First-principles data

formula; functional; remark; result
Fd-3m La2Zr2O7(110) on P63mc MgTe(11-20); r2SCAN+rVV10 with HSE06 band edges; -; "valence band offset of La2Zr2O7 with respect to MgTe -1.86 eV; conduction band offset of La2Zr2O7 with respect to MgTe 0.58 eV"
AlGaAs2(100) [zincblende (110)]/Ga2AsP(100) [zincblende (110)]; r2SCAN+rVV10 with dielectric-dependent hybrid r2SCAN band edges; not checked against measurements; "valence band offset of AlGaAs2 with respect to Ga2AsP -0.06 eV; conduction band offset of AlGaAs2 with respect to Ga2AsP -0.05 eV"
trigonal Pr2O3(0001)/ScAlN2(010) [wurtzite (10-10)]; r2SCAN+rVV10 with HSE06 band edges; 4f levels left out; "valence band offset of Pr2O3 with respect to ScAlN2 -1.75 eV; conduction band offset of Pr2O3 with respect to ScAlN2 -0.76 eV"
Rb2Se3(010)/Ba4As2O(001); r2SCAN+rVV10 with HSE06 band edges; -; "valence band offset of Rb2Se3 with respect to Ba4As2O -1.28 eV; conduction band offset of Rb2Se3 with respect to Ba4As2O -0.86 eV"
AlN(10-10)/B6P(0001); r2SCAN+rVV10 with HSE06 band edges; -; "valence band offset of AlN with respect to B6P -1.36 eV; conduction band offset of AlN with respect to B6P 1.08 eV"
P21/m ZrSe3(001) on I222 Ag2BaSnSe4(100); r2SCAN+rVV10 with HSE06 band edges; -; "valence band offset of ZrSe3 with respect to Ag2BaSnSe4 -0.83 eV; conduction band offset of ZrSe3 with respect to Ag2BaSnSe4 -0.76 eV"
HfSe3(10-1)/Mg3P2O8(011); r2SCAN+rVV10 with HSE06 band edges; -; "valence band offset of HfSe3 with respect to Mg3P2O8 3.77 eV; conduction band offset of HfSe3 with respect to Mg3P2O8 -2.65 eV"
Cu2CdSiTe4(001)/cubic GeTe(100); r2SCAN+rVV10 with HSE06 band edges; -; "valence band offset of Cu2CdSiTe4 with respect to GeTe -0.44 eV; conduction band offset of Cu2CdSiTe4 with respect to GeTe 0.42 eV"